Simulation summary

| Formula | Space group | System | Functional | Remark | Result |
|---|---|---|---|---|---|
| SrTiO3 glass | - | reaction Ti-O + H2O → Ti-OH + H-O of one molecule with one Ti-O bond, at one 1.87 Å bond picked as typical, with the attacked Ti bonded to 4 O, and the leaving O to 2 Ti and 2 Sr at angles of 89°, 91° and 136° to the bond | PBE0-D3(BJ) on r²SCAN+rVV10 geometries | the same calculation in r2SCAN+rVV10 missed its lab check on reaction energies; a learned potential made the glass; other bonds change too; the search is unsure in glasses with a metal | reaction energy relative to the gas-phase molecule and the pristine glass (negative = exothermic) -0.25 eV |
| monoclinic HfO2 | P21/c | S on O's site next to interstitial F, charge -1, on the O site with 3 Hf at 2.04 to 2.14 Å, atom: Hf with 6 O at 2.04 to 2.38 Å, 1 F at 2.14 Å and 1 S at 2.41 Å, 2.1 Å from the defect | HSE06 ΔSCF on r²SCAN geometries | such values missed their lab check, which had only other elements; the frozen core may make Hf's shifts 10 to 20% too large | Hf 4f core-electron binding energy shift (ΔCEBE) relative to the pristine lattice -0.53 eV |
| vacancy-compensated Sb-doped Pca2₁ HfO2, Sb on 18.8% of cation sites and vacancies on 4.69% of O sites | - | stress-free, one quasi-random Hf26Sb6O61 cell, uniform polarization reversal with oxygen crossing the cation planes, through Pbcm | DFT-r2SCAN | the same calculation in r2SCAN+rVV10 missed its lab check; real films switch at far lower fields | forward-switching intrinsic Ec, from the steepest gradient of the energy–polarization path 18.5 MV/cm; intrinsic Ec from the steepest slope of the path (backward) 14.0 MV/cm |
| GaN:Zn,Nb (16.7 and 8.33 cat%, respectively), layered hexagonal structure with the layers fixed flat | - | stress-free, one quasi-random Ga36Zn8Nb4N48 cell | DFT-PBEsol | not checked against measurements | relative energy (wurtzite phase = 0) 346.3 meV per formula unit |
| 3-atom W cluster on TiN(111) terminated by a complete NH layer at the positions of the next N layer | - | lowest heaped or upright form | r²SCAN+rVV10 | an idealized termination | minimum W–W distance within the cluster 2.37 Å; nearest-neighbor distance to a surface N atom 1.99 Å; qB(cluster) 1.70 e; net spin magnetisation of the cluster by Hirshfeld partitioning 0.5 Bohr magnetons; cluster–substrate binding energy excluding the relaxation of the detached cluster (positive = bound) 7.16 eV |
| amorphous In-Ga oxide (In:Ga = 1:1) | - | O atom (bonded to 1 In and 2 Ga at 1.82 to 2.11 Å), defect-free, quenched sample 1 | DFT-r2SCAN | such values missed their lab check; a learned potential made the glass | C_Q (e²qQ/h) of ¹⁷O 6.31 MHz; ηQ 0.29 |
| the gas-phase dissociative electron attachment e⁻ + Zr(NCO)4 → Zr(NCO)3 + NCO⁻ | - | - | PBE0-D3(BJ)//ωB97X-D3(BJ) | not checked against measurements | Eth (thermochemical, 0 K) 1.70 eV |
| Ge | Fd-3m, #227 | H interstitial at the perfect screw dislocation, Burgers vector 1/2⟨110⟩, line along ⟨110⟩, core structure: glide set, reconstructed with a double period, one defect per 16.1 Å of line | DFT-r2SCAN | - | nearest-neighbor distance of H at the dislocation core, charge state 0 1.77 Å; Loewdin partial charge of the hydrogen atom at the dislocation core, for overall defect charge 0 -0.04 e; Hirshfeld magnetic moment of H at the dislocation core in charge state 0 0.02 Bohr magnetons; distance from the dislocation core center to the most stable site, q = 0 0.7 Å; excess Voronoi volume, in the undecorated dislocation core, of the lowest-energy site for defect charge 0 3.5 % |
| Ca-Zr codoped zincblende Al0.75Sc0.25N with 2.08% and 2.08% of the cations replaced, respectively | - | stress-free, one quasi-random Al34Sc12ZrCaN48 cell | HSE06 on r²SCAN+rVV10 geometries | this method missed its lab check | calculated E_gap (counting any defect levels) 3.45 eV |
| zinc-blende InP | F-43m, #216 | As_In, neutral, 1e20 defects/cm³, 300 K, relaxation-time approximation | PBEsol (partly with r²SCAN force constants) + T-matrix and Boltzmann transport | the same calculation in r2SCAN missed its lab check; from a small supercell, whose images affect the defect strongly | phonon frequency at 50% cumulative lattice thermal conductivity 1.0 THz; phonon mean free path (MFP) at which cumulative κ reaches 50% of the total 120 nm |
| Lu3Ir | Pnma, #62 | r2SCAN structure, axes c < a < b | LAK + Boltzmann transport with a constant mean free path | not checked against measurements | transverse ordinary magnetoresistance Δρ/ρ0 (three-axis mean, B × mean free path = 100 T·nm) 4.2 %; transverse ordinary magnetoresistance Δρ/ρ0 (three-axis mean, B × mean free path = 1000 T·nm) 86 %; orbital contribution to the longitudinal magnetoresistance at Bλ = 100 T nm, averaged over x, y and z 1.7 %; orbital contribution to the longitudinal magnetoresistance at Bλ = 1000 T nm, averaged over x, y and z 28 % |
| InGaZnO4 | P2/m, #10 | Al_Ga-V_O complex, with its cations ordered, on the O site with 1 Ga + 3 In neighbours at a mean 2.15 Å, net spin 1 μB at charge +1 and 0 μB at charge 0, in a metastable form at charge 0 | DD-r²SCAN | one charge is never the lowest (negative U); the pair isn't bound at some charges; such values missed their lab check | Franck–Condon shift dFC in charge state +1, from the geometry of charge state 0 1.04 eV; Huang–Rhys S of the final charge state +1 after a vertical transition at the geometry of charge state 0 42; energy of the effective phonon mode at charge +1, 1D configuration coordinate for the +1/0 transition 20 meV; Franck–Condon shift dFC in charge state 0, from the geometry of charge state +1 0.77 eV; Huang–Rhys S of the final charge state 0 after a vertical transition at the geometry of charge state +1 28; energy of the effective phonon mode at charge 0, 1D configuration coordinate for the +1/0 transition 21 meV |
| ordered Ge0.25Si0.75 | P-4m2, #115 | Ti_i, an ordered alloy, with the pure elements as reservoirs | rev-vdW-DF2 with HSE06 band edges | a lower state may be missing; not checked against measurements | formation energy with the Fermi level at midgap 1.24 eV; defect charge state q (EF at midgap) 1 e |
| (0001) face of beta-Si3N4 carrying 6.0 NH2 sites and 6.0 NH sites per nm² | - | band of the N-H stretch of weakly hydrogen-bonded NH bonded to two Si (3 modes per cell) at the reacting site before the step N-H* + Hf(OMe)4 → N-Hf(OMe)3* + MeOH, 1.5 nm² cell | rev-vdW-DF2 | such values missed their lab check in r2SCAN+rVV10 | intensity-weighted mean harmonic frequency 3260 cm-1 |
| a proton bound to O at the 180° domain wall on (10-10) in wurtzite ZnO | - | the zigzag inversion boundary IDB*, charge +1, one defect per 101 Å² of wall | r²SCAN+rVV10 | not checked against measurements; the defect partly reverses its neighbours; uncorrected for its images' field, which can attract the wall | Eb to the domain wall (positive if attractive) 0.403 eV; abs(E_domain 1 − E_domain 2) of the defect 0.000 eV |
| reaction NH3* → NH2* + H* on Ru(0001) precovered with 2.9 tmm per nm² | - | 1.02 nm² cell, tmm: trimethylenemethane | harmonic transition-state theory on RPBE//rev-vdW-DF2 | - | base-10 logarithm of the per-site reverse rate constant in s⁻¹ at 300 °C and unit coverages 1.9; log10 γ (reaction probability per gas-phase collision with the surface, no blocking by the layer, 300 °C) -17.7 |